Calculated properties

| Compound | Symmetry | Functional | max. atomic spin moment m_s [μB] |
|---|---|---|---|
| cubic Tl4NiF7 | F-43m, No. 216 | PBE+U | 1.770 |
| WVSe4 | P-6m2 | DFT-r2SCAN | 1.073 |
| Na2CuNiF6 | P4mm | PBE+U | 1.850 |
| RbCuFeF5 | Imma | DFT-r2SCAN | 3.940 |